{"compound": "Si(111)-Cl surface with 1.7 nm⁻² of additional adsorbed Cl on top of one Cl per top Si atom", "system": "removal of one surface atom as SiCl2(g), surface unit cell of 1.15 nm²", "method": "rev-vdW-DF2//r2SCAN+rVV10", "remark": "not checked against measurements; a rebuilt layer, which a real surface needn't reach; an upper bound", "removal energy (at the easiest site found, with any ligands taken from the surface) [eV]": 1.48}